Computed values

crystal & space group & case & method & remark & total magnetic moment per atom [μB per atom] \\
\hline
TaCo$_{2}$Ni & - & slab cut parallel to the (100) plane, about 9 Å thick, with copper in place of the outermost cobalt & HISS & - & 0.29 \\
orthorhombic Fe$_{3}$Ir (100) & Pmmn & 8.0 Å thin film & WC & doubtful & 0.46 \\
orthorhombic CaMnOS (100) & Cmc2$_{1}$ & 7.5 Å thin film & HSE06 hybrid DFT & not the ground state & 1.25 \\
tetragonal NiBi$_{2}$O$_{6}$ (001) & P4$_{2}$/mnm & 19.5 Å thin film & DFT (PBEsol) & - & 0.09 \\
VCrFe2 & F-43m & (110) surface, 8.0 Å film & DFT (PBEsol) & - & 0.76 \\
orthorhombic YbNiC$_{2}$ (010) & Amm2 & 4.5 Å thin film & mBEEF & 4f moments left out & 0.00 \\
orthorhombic Fe$_{3}$PtB$_{4}$ & Imm2 & - & DFT-LDA & - & 0.42 \\
trigonal Li$_{14}$Cu$_{2}$O$_{9}$ & P$\bar{3}$ & - & DFT (PBEsol) & - & 0.08 \\
tetragonal Fe$_{4}$Pt$_{4}$Ni (110) & I4/mmm & 11.4 Å thin film & r2SCAN meta-GGA & - & 1.66 \\
orthorhombic Ti$_{2}$TaVO$_{8}$ & Imm2 & - & DFT (PBEsol) & - & 0.17 \\
monoclinic Fe$_{5}$Ga & C2/m & - & r²SCAN+SOC & - & 2.09 \\
tetragonal Mn$_{3}$FeNi$_{2}$ (110) & P4/mmm & 8.1 Å thin film & r2SCAN meta-GGA & - & 2.62 \\
CoCu8 & I4/mmm & - & HSE06 hybrid DFT & - & 0.21 \\
tetragonal Fe$_{3}$Pt$_{2}$Ni (110) & P4/mmm & 3.7 Å thin film & HSE06 hybrid DFT & - & 1.97 \\
tetragonal MoFe$_{4}$ (100) & I4/m & 9.6 Å thin film & DFT (PBEsol) & - & 1.73 \\
BaVF6 & R-3m & - & r²SCAN+rVV10 & - & 0.12 \\
monoclinic RbFeS$_{2}$ (001) & C2/c & 4.8 Å thin film & DFT (PBEsol) & - & 0.73 \\
orthorhombic MnSnSb$_{2}$O$_{8}$ (010) & Cmmm & 3.4 Å thin film & HSE06 hybrid DFT & not the ground state & 0.25 \\
tetragonal Ce$_{2}$PtRh$_{5}$B$_{2}$ & I4/mmm & - & DFT (PBEsol) & - & 0.10 \\
tetragonal Sr$_{2}$Fe$_{2}$OSe$_{2}$F$_{2}$ (100) & I4/mmm & 8.0 Å thin film & r2SCAN meta-GGA & - & 0.89 \\
tetragonal erbium vanadate (ErVO$_{4}$) & I4$_{1}$/a & (001) surface plane, 8.3 Å thin film & DFT (PBEsol) & - & 0.50 \\
orthorhombic Fe$_{3}$Al$_{2}$ (100) & Fdd2 & 6.4 Å thin film & DFT (PBEsol) & doubtful: the cells may differ in a second way, such as a distortion that only some of them made, so their differences needn't come from the stated change & 1.19 \\
cubic K$_{3}$MoSe$_{4}$ & I$\bar{4}$3m & - & HSEsol & - & 0.12 \\
Na2CrF4 & P21/c & (010) surface, 4.7 Å film & r²SCAN+rVV10 & - & 0.57 \\